Simulation summary

1. H2O on non-crystalline Al2O3 with 7.2 F per nm², non-dissociative adsorption, θ = 0.90 nm⁻²: r2SCAN+rVV10 (remark: one small patch, and a learned potential made the glass; the surface is metastable, as it has a lower form; a bond of the surface opens) slab deformation energy 0.65 eV, adsorbate distortion energy 0.02 eV, interaction energy between the deformed adsorbate and the deformed surface -2.06 eV, change in nonlocal dispersion energy on adsorption -0.09 eV, change in zero-point energy upon adsorption 0.13 eV, highest-frequency harmonic mode of the adsorbate 3807 cm-1
2. SiH2(NEt2)2 adsorbed on TiN(111), with a full layer of O in the places of the next N, non-dissociative adsorption, θ = 0.68 nm⁻²: r2SCAN+rVV10 (remark: an idealized termination; at best metastable, as a reacted form is lower in r2SCAN+rVV10; a bond of the surface opens) slab deformation energy 1.49 eV, adsorbate distortion energy 0.53 eV, interaction energy between the deformed adsorbate and the deformed surface -3.37 eV, change in nonlocal dispersion energy on adsorption -0.60 eV
3. trifluoroacetylacetone (enol) adsorbed on bare anatase TiO2(101), non-dissociative adsorption, θ = 0.86 nm⁻²: r2SCAN+rVV10 slab deformation energy 0.22 eV, adsorbate distortion energy 0.22 eV, interaction energy between the deformed adsorbate and the deformed surface -1.68 eV, change in nonlocal dispersion energy on adsorption -0.42 eV
4. adsorbed GeH4 on amorphous HfO2 at an OH coverage of 6.7 groups per nm², non-dissociative adsorption, θ = 0.84 nm⁻²: r2SCAN+rVV10 (remark: one small patch, and a learned potential made the glass) slab deformation energy 0.01 eV, adsorbate distortion energy 0.00 eV, interaction energy between the deformed adsorbate and the deformed surface -0.42 eV, change in nonlocal dispersion energy on adsorption -0.26 eV, change in zero-point energy upon adsorption 0.03 eV, highest-frequency harmonic mode of the adsorbate 2185 cm-1
5. Ta(NMe2)5 adsorbed on hydroxylated rutile SnO2(110), with 4.7 terminal OH and 4.7 bridging OH per nm², non-dissociative adsorption, θ = 0.78 nm⁻²: r2SCAN+rVV10 (remark: the gap nearly closes, so it's sensitive to the cell and method) slab deformation energy 0.03 eV, adsorbate distortion energy 0.09 eV, interaction energy between the deformed adsorbate and the deformed surface -1.06 eV, change in nonlocal dispersion energy on adsorption -0.72 eV
6. EtOH adsorbed on bare bixbyite Y2O3(111), non-dissociative adsorption, θ = 0.52 nm⁻²: r2SCAN+rVV10 (remark: at best metastable, as a reacted form is lower in r2SCAN+rVV10) slab deformation energy 0.15 eV, adsorbate distortion energy 0.17 eV, interaction energy between the deformed adsorbate and the deformed surface -1.64 eV, change in nonlocal dispersion energy on adsorption -0.21 eV
7. freestanding MoS2 monolayer with adsorbed Si2Cl6, non-dissociative adsorption, θ = 0.72 nm⁻²: r2SCAN+rVV10 slab deformation energy 0.00 eV, adsorbate distortion energy 0.07 eV, interaction energy between the deformed adsorbate and the deformed surface -0.54 eV, change in nonlocal dispersion energy on adsorption -0.44 eV
8. PH3 adsorbed on Ge(100)-(2×1), with one H on each dimer atom, coverage 0.78 per nm², intact: r2SCAN+rVV10 slab deformation energy 0.01 eV, adsorbate distortion energy 0.00 eV, interaction energy between the deformed adsorbate and the deformed surface -0.24 eV, change in nonlocal dispersion energy on adsorption -0.15 eV, change in zero-point energy upon adsorption 0.04 eV, highest-frequency harmonic mode of the adsorbate 2406 cm-1
9. SiMe2(NMe2)2 adsorbed on amorphous Si3N4 with 4.3 NH2 and 4.3 NH per nm², non-dissociative adsorption, θ = 0.86 nm⁻²: r2SCAN+rVV10 (remark: one small patch, and a learned potential made the glass; the surface is metastable, as it has a lower form) slab deformation energy 0.07 eV, adsorbate distortion energy 0.14 eV, interaction energy between the deformed adsorbate and the deformed surface -0.95 eV, change in nonlocal dispersion energy on adsorption -0.52 eV
10. HCl adsorbed on bare CoSi2(111), ending in a Si-Co-Si trilayer, coverage 0.91 per nm², intact: r2SCAN+rVV10 slab deformation energy 0.00 eV, adsorbate distortion energy 0.01 eV, interaction energy between the deformed adsorbate and the deformed surface -0.22 eV, change in nonlocal dispersion energy on adsorption -0.10 eV, change in zero-point energy upon adsorption 0.02 eV, highest-frequency harmonic mode of the adsorbate 2671 cm-1
11. SiH2I2 adsorbed on bare C54-TiSi2(001), coverage 0.64 per nm², intact: r2SCAN+rVV10 (remark: the thin slab distorts; the surface is metastable, as it has a lower form; at best metastable, as a reacted form is lower in r2SCAN+rVV10) slab deformation energy 0.06 eV, adsorbate distortion energy 0.06 eV, interaction energy between the deformed adsorbate and the deformed surface -1.49 eV, change in nonlocal dispersion energy on adsorption -0.47 eV, change in zero-point energy upon adsorption -0.01 eV, highest-frequency harmonic mode of the adsorbate 2231 cm-1
12. Ru(EtCp)2 adsorbed on bare AlN(10-10), non-dissociative adsorption, θ = 0.59 nm⁻²: r2SCAN+rVV10 (remark: partly dissociated, with a bond stretched by over 18%) slab deformation energy 1.31 eV, adsorbate distortion energy 3.86 eV, interaction energy between the deformed adsorbate and the deformed surface -6.74 eV, change in nonlocal dispersion energy on adsorption -0.82 eV
13. PH3 on Si(100)(2×1) with a single OH and a single H on each dimer, the OH groups aligned on one side of the row, non-dissociative adsorption, θ = 0.85 nm⁻²: r2SCAN+rVV10 slab deformation energy 0.06 eV, adsorbate distortion energy 0.01 eV, interaction energy between the deformed adsorbate and the deformed surface -0.39 eV, change in nonlocal dispersion energy on adsorption -0.13 eV, change in zero-point energy upon adsorption 0.05 eV, highest-frequency harmonic mode of the adsorbate 2447 cm-1
14. N2H4 on clean NiSi(010) (Pnma setting, b the shortest axis), non-dissociative adsorption, θ = 0.89 nm⁻²: r2SCAN+rVV10 (remark: the thin slab distorts; the surface is metastable, as it has a lower form; at best metastable, as a reacted form is lower in r2SCAN+rVV10) slab deformation energy 0.05 eV, adsorbate distortion energy 0.14 eV, interaction energy between the deformed adsorbate and the deformed surface -1.80 eV, change in nonlocal dispersion energy on adsorption -0.24 eV, change in zero-point energy upon adsorption 0.07 eV, highest-frequency harmonic mode of the adsorbate 3444 cm-1
15. NH adsorbate on a clean RuAl(110) substrate, non-dissociative adsorption, θ = 1.00 nm⁻²: r2SCAN+rVV10 slab deformation energy 0.22 eV, adsorbate distortion energy 0.02 eV, interaction energy between the deformed adsorbate and the deformed surface -5.28 eV, change in nonlocal dispersion energy on adsorption -0.13 eV, change in zero-point energy upon adsorption 0.19 eV, highest-frequency harmonic mode of the adsorbate 3481 cm-1
16. BMe3 adsorbed on bare Co(0001), non-dissociative adsorption, θ = 1.19 nm⁻²: r2SCAN+rVV10 slab deformation energy 0.21 eV, adsorbate distortion energy 0.97 eV, interaction energy between the deformed adsorbate and the deformed surface -1.94 eV, change in nonlocal dispersion energy on adsorption -0.53 eV
17. hexamethyldisiloxane adsorbed on α-cristobalite SiO2(101) with 4.9 single silanols per nm², coverage 0.61 per nm², intact: r2SCAN+rVV10 slab deformation energy 0.12 eV, adsorbate distortion energy 0.04 eV, interaction energy between the deformed adsorbate and the deformed surface -1.02 eV, change in nonlocal dispersion energy on adsorption -0.46 eV
18. ZnEt2 adsorbed on amorphous InGaZnO4 with 6.9 OH per nm², non-dissociative adsorption, θ = 0.43 nm⁻²: r2SCAN+rVV10 (remark: one small patch, and a learned potential made the glass; the surface is metastable, as it has a lower form) slab deformation energy 0.11 eV, adsorbate distortion energy 0.24 eV, interaction energy between the deformed adsorbate and the deformed surface -1.64 eV, change in nonlocal dispersion energy on adsorption -0.51 eV
19. C2H2 adsorption complex on clean W(110), non-dissociative adsorption, θ = 0.88 nm⁻²: r2SCAN+rVV10 slab deformation energy 0.11 eV, adsorbate distortion energy 3.75 eV, interaction energy between the deformed adsorbate and the deformed surface -8.85 eV, change in nonlocal dispersion energy on adsorption -0.29 eV, change in zero-point energy upon adsorption 0.07 eV, highest-frequency harmonic mode of the adsorbate 3037 cm-1
20. SiH3(NiPr2) adsorption complex on clean Pt(111), non-dissociative adsorption, θ = 0.94 nm⁻²: r2SCAN+rVV10 (remark: at best metastable, as a reacted form is lower in r2SCAN+rVV10) slab deformation energy 0.00 eV, adsorbate distortion energy 0.03 eV, interaction energy between the deformed adsorbate and the deformed surface -1.05 eV, change in nonlocal dispersion energy on adsorption -0.66 eV
21. SiMe3(OMe) adsorbed on bare Mo(110), non-dissociative adsorption, θ = 0.89 nm⁻²: r2SCAN+rVV10 slab deformation energy 0.10 eV, adsorbate distortion energy 0.15 eV, interaction energy between the deformed adsorbate and the deformed surface -1.30 eV, change in nonlocal dispersion energy on adsorption -0.56 eV
22. adsorbed H2O on the Si0.5Ge0.5(100)-2×1 surface with singly Cl-terminated dimers (one Cl per dimer atom), non-dissociative adsorption, θ = 0.82 nm⁻²: r2SCAN+rVV10 (remark: one random arrangement of the alloy) slab deformation energy 0.08 eV, adsorbate distortion energy 0.01 eV, interaction energy between the deformed adsorbate and the deformed surface -0.62 eV, change in nonlocal dispersion energy on adsorption -0.16 eV, change in zero-point energy upon adsorption 0.08 eV, highest-frequency harmonic mode of the adsorbate 3698 cm-1
23. SiH3Cl adsorbed at the bare (100) face of cubic TaN, distorted, non-dissociative adsorption, θ = 0.65 nm⁻²: r2SCAN+rVV10 (remark: partly dissociated, with a bond stretched by over 18%; distant slab atoms move, so it may depend on the cell's size; the thin slab distorts; the surface is metastable, as it has a lower form; at best metastable, as a reacted form is lower in r2SCAN+rVV10) slab deformation energy 0.56 eV, adsorbate distortion energy 3.44 eV, interaction energy between the deformed adsorbate and the deformed surface -5.54 eV, change in nonlocal dispersion energy on adsorption -0.33 eV, change in zero-point energy upon adsorption -0.03 eV, highest-frequency harmonic mode of the adsorbate 1521 cm-1
24. (2,4-dimethylpentadienyl)(ethylcyclopentadienyl)ruthenium adsorbed on bare Ru(0001), non-dissociative adsorption, θ = 0.99 nm⁻²: r2SCAN+rVV10 (remark: partly dissociated, with a bond stretched by over 18%) slab deformation energy 0.44 eV, adsorbate distortion energy 7.56 eV, interaction energy between the deformed adsorbate and the deformed surface -10.77 eV, change in nonlocal dispersion energy on adsorption -1.60 eV
25. pyridine adsorbed on hydroxylated bixbyite In2O3(111), with 3.4 bridging OH per nm², coverage 0.56 per nm², intact: r2SCAN+rVV10 slab deformation energy 0.25 eV, adsorbate distortion energy 0.02 eV, interaction energy between the deformed adsorbate and the deformed surface -1.45 eV, change in nonlocal dispersion energy on adsorption -0.45 eV
26. adsorbed TiBr4 on a bare monoclinic ZrO2 (-111) surface, non-dissociative adsorption, θ = 0.75 nm⁻²: r2SCAN+rVV10 slab deformation energy 1.97 eV, adsorbate distortion energy 2.46 eV, interaction energy between the deformed adsorbate and the deformed surface -7.56 eV, change in nonlocal dispersion energy on adsorption -0.66 eV, change in zero-point energy upon adsorption 0.02 eV, highest-frequency harmonic mode of the adsorbate 805 cm-1
27. BF3 adsorbed on 4H-SiC(0001), with one H on each top Si atom, coverage 1.02 per nm², intact: r2SCAN+rVV10 slab deformation energy 0.00 eV, adsorbate distortion energy 0.00 eV, interaction energy between the deformed adsorbate and the deformed surface -0.18 eV, change in nonlocal dispersion energy on adsorption -0.12 eV, change in zero-point energy upon adsorption 0.01 eV, highest-frequency harmonic mode of the adsorbate 1446 cm-1
28. CH4 adsorption complex on clean Ir(111), non-dissociative adsorption, θ = 0.98 nm⁻²: r2SCAN+rVV10 slab deformation energy 0.00 eV, adsorbate distortion energy 0.00 eV, interaction energy between the deformed adsorbate and the deformed surface -0.19 eV, change in nonlocal dispersion energy on adsorption -0.14 eV, change in zero-point energy upon adsorption 0.01 eV, highest-frequency harmonic mode of the adsorbate 3135 cm-1
29. SiH4 adsorbed on bare GaN(10-10), coverage 1.01 per nm², intact: r2SCAN+rVV10 (remark: at best metastable, as a reacted form is lower in r2SCAN+rVV10) slab deformation energy 0.04 eV, adsorbate distortion energy 0.06 eV, interaction energy between the deformed adsorbate and the deformed surface -0.60 eV, change in nonlocal dispersion energy on adsorption -0.18 eV, change in zero-point energy upon adsorption 0.04 eV, highest-frequency harmonic mode of the adsorbate 2288 cm-1